We ran transition-state theory on rev-vdW-DF2//r2SCAN+rVV10 on the reaction O-H* + Hf(NMe2)4 → O-Hf(NMe2)3* + HNMe2 (Hf(NMe2)4 = tetrakis(dimethylamido)hafnium) at a full inhibitor layer of 2,2,6,6-tetramethyl-3,5-heptanedione (enol) (bound by Hthd + OH* → C11H19O2* + H2O; 1.4 per nm²) on amorphous SiO2 with 4.1 OH per nm² (1.45 nm² cell, gas at 10 Pa) (remark: not checked against measurements; from a constrained structure, not a true saddle; one patch of a glass that a learned potential made; the reference layer relaxed to a lower form; the slab has a lower form; with estimated vibrations) and found that its log10(r_net / s⁻¹) per site at 150 °C, competing reactions neglected is -12.6, its log10(r_net / s⁻¹) per site at 250 °C, competing reactions neglected is -11.2 and its log10(r_net / s⁻¹) per site at 350 °C, competing reactions neglected is -10.3.